Within r2SCAN, HfZrInC (space group P-3m1) is found to have a bare Drude plasma energy of 3.98 eV, a minimum unscreened ħω_p over polarizations of 1.85 eV, a first (lowest) plasmon energy of 14.97 eV, a fraction of incident sunlight absorbed by an opaque specimen of 48 %, a visible light transmittance of a 10 nm film of 25 % and a spectral width of the hyperbolic regime of 0.00 eV. Within r2SCAN, TaBe₂ intermetallic (space group Fd-3m, cubic) is found to have a bare Drude plasma energy of 3.49 eV, a −ε′/ε″ (633 nm) of 0.45, a fraction of incident sunlight absorbed by an opaque specimen of 38 %, a visible light transmittance of a 10 nm film of 32 % and an absorptive part ε2 of the interband dielectric function averaged from 800 to 2500 nm of 56. Within r2SCAN, the vanadium platinum antimonide VPt₆Sb (space group P4/mmm, tetragonal) is found to have a bare Drude plasma energy of 3.02 eV, a minimum unscreened ħω_p over polarizations of 2.85 eV, a first (lowest) plasmon energy of 23.70 eV, a fraction of incident sunlight absorbed by an opaque specimen of 41 %, a visible light transmittance of a 10 nm film of 13 % and a spectral width of the hyperbolic regime of 0.00 eV. CaPt2B (space group P6222) was studied in r2SCAN, where its bare Drude plasma energy equals 3.29 eV, its minimum unscreened ħω_p over polarizations equals 2.59 eV, its first (lowest) plasmon energy equals 11.05 eV, its fraction of incident sunlight absorbed by an opaque specimen equals 44 %, its visible light transmittance of a 10 nm film equals 25 % and its spectral width of the hyperbolic regime equals 0.00 eV. Mg₄Ni₃Pd intermetallic (space group R-3m, rhombohedral) was studied in r2SCAN, where its bare Drude plasma energy equals 6.20 eV, its minimum unscreened ħω_p over polarizations equals 6.15 eV, its first (lowest) plasmon energy equals 14.19 eV, its −ε′/ε″ (633 nm) equals 0.63, its fraction of incident sunlight absorbed by an opaque specimen equals 33 % and its visible light transmittance of a 10 nm film equals 35 %. the nickel gallium boride Ni₂₀Ga₃B₆ (space group Fm-3m, cubic) was studied in r2SCAN, where its bare Drude plasma energy equals 2.98 eV, its first (lowest) plasmon energy equals 19.56 eV, its −ε′/ε″ (633 nm) equals 0.30, its fraction of incident sunlight absorbed by an opaque specimen equals 38 %, its visible light transmittance of a 10 nm film equals 29 % and its absorptive part ε2 of the interband dielectric function averaged from 800 to 2500 nm equals 57. the scandium iridium silicide Sc₂IrSi₂ (space group P4/mbm, tetragonal) was studied in r2SCAN, where its bare Drude plasma energy equals 3.34 eV, its minimum unscreened ħω_p over polarizations equals 2.96 eV, its first (lowest) plasmon energy equals 18.54 eV, its fraction of incident sunlight absorbed by an opaque specimen equals 53 %, its visible light transmittance of a 10 nm film equals 28 % and its spectral width of the hyperbolic regime equals 0.00 eV. the tantalum niobium gallium carbide TaNb₃Ga₂C₂ (space group P3m1, trigonal) was studied in r2SCAN, where its bare Drude plasma energy equals 4.63 eV, its minimum unscreened ħω_p over polarizations equals 2.82 eV, its first (lowest) plasmon energy equals 20.11 eV, its fraction of incident sunlight absorbed by an opaque specimen equals 47 %, its visible light transmittance of a 10 nm film equals 24 % and its spectral width of the hyperbolic regime equals 0.00 eV. Ca₂Ag₂Ga₃ intermetallic (space group C2/m, monoclinic) was studied in r2SCAN, where its bare Drude plasma energy equals 4.68 eV, its minimum unscreened ħω_p over polarizations equals 4.56 eV, its first (lowest) plasmon energy equals 12.08 eV, its −ε′/ε″ (633 nm) equals 0.48, its fraction of incident sunlight absorbed by an opaque specimen equals 33 % and its visible light transmittance of a 10 nm film equals 26 %. Within r2SCAN, VCrSi4 (space group C2/m) is found to have a bare Drude plasma energy of 3.35 eV, a minimum unscreened ħω_p over polarizations of 2.43 eV, a first (lowest) plasmon energy of 21.41 eV, a fraction of incident sunlight absorbed by an opaque specimen of 55 %, a visible light transmittance of a 10 nm film of 27 % and a spectral width of the hyperbolic regime of 0.00 eV. Within r2SCAN, Mg₁₄InSn intermetallic (space group P4/mmm, tetragonal) is found to have a bare Drude plasma energy of 6.78 eV, a first (lowest) plasmon energy of 11.40 eV, a −ε′/ε″ (633 nm) of 1.9, a fraction of incident sunlight absorbed by an opaque specimen of 14 %, a visible light transmittance of a 10 nm film of 20 % and a spectral width of the hyperbolic regime of 0.00 eV. Within r2SCAN, the titanium copper silicide TiCuSi₂ (space group P4/nmm, tetragonal) is found to have a bare Drude plasma energy of 4.16 eV, a minimum unscreened ħω_p over polarizations of 3.71 eV, a first (lowest) plasmon energy of 18.94 eV, a fraction of incident sunlight absorbed by an opaque specimen of 45 %, a visible light transmittance of a 10 nm film of 22 % and a spectral width of the hyperbolic regime of 0.00 eV.